Simulation summary

Compound & System & Functional & Remark & Gas-phase electronic part of the Gibbs energy barrier at 25 °C [kJ/mol] & Continuum solvation part of the Gibbs energy barrier at 25 °C [kJ/mol] & Zero-point part of the Gibbs energy barrier at 25 °C [kJ/mol] & Thermal enthalpy part of the Gibbs energy barrier at 25 °C [kJ/mol] & Entropic (-TΔS) part of the Gibbs energy barrier at 25 °C [kJ/mol] \\
\hline
aqueous cleavage of the Si-O bond of Si(OH)3-OAl(OH)3⁻ (a cluster model of a silicate of Al) by water (helped by H3PO4) & with 3 extra explicit water molecules and 1 M etchant, via an associative route & ωB97M-V/SMD//B3LYP-D4 & this method missed its lab check; the metal has fewer neighbors than in many solids, so may react far more easily than its film; the metal may hold too few waters; forms with a further bridge, which can be much lower, were left out & 110.0 & -35.6 & -2.0 & -0.7 & 0.8 \\
breaking of the silicon-silicon bond in Si(SiH$_3$)$_2$F-SiH$_3$ (a molecular model of silicon) by the F⁻ ion in water & with 3 extra explicit water molecules and 1 M etchant, via an associative route & ωB97M-V/SMD//B3LYP-D4 & this method missed its lab check & -53.0 & 68.9 & -1.5 & -2.7 & 60.0 \\